DFT results

PBEsol predicts that MoW5Ta6 (010) (space group No. 71) (6.8 Å slab) has a γ_surf of 3.24 J m⁻². r2SCAN+SOC gives ZnRh5Mg4 (110) (space group No. 123) (4.3 Å slab) (remark: doubtful: it includes the strain energy of another functional's geometry) a γ_surf of 1.66 J m⁻². SevenNet-l3i5 (machine-learned potential) predicts that TlCO2H (001) (space group No. 52) (5.8 Å slab) has a γ_surf of 0.16 J m⁻². HSE12 gives W4Ta3 (001) (space group No. 139) (11.3 Å slab) (remark: doubtful: it includes the strain energy of another functional's geometry) a γ_surf of 3.52 J m⁻².